Simulation summary

At the r2SCAN level, Au4W (I4/m, tetragonal) shows a reflectance at 589 nm of 51.39 % and an Im(ñ) at 589 nm of 2.899. At the r2SCAN level, Mg6Ba2Si3 (P-62m, hexagonal) shows a reflectance at 589 nm of 49.45 %, a refractive index n (λ = 589 nm) of 4.294, an Im(ñ) at 589 nm of 2.439, a refractive index n (λ = 193 nm) of 0.623 and an Im(ñ) at 193 nm of 1.677. According to r2SCAN, Mn4NiCo3 (Im-3m, cubic) has a reflectance at 589 nm of 46.43 %, a refractive index n (λ = 589 nm) of 3.729, an Im(ñ) at 589 nm of 2.341, a refractive index n (λ = 193 nm) of 0.882 and an Im(ñ) at 193 nm of 1.998. According to EV93, neutral carbon at an interstitial site (C(i)) in FeGe2 (P42/mnm, tetragonal) (24-atom cell) (remark: doubtful: the moment doesn't fit the electron count, so bands are partly filled on this k-mesh) has a reflectance at 589 nm of 46.37 %, a refractive index n (λ = 589 nm) of 4.723, an Im(ñ) at 589 nm of 1.574, a refractive index n (λ = 193 nm) of 1.256 and an Im(ñ) at 193 nm of 2.625.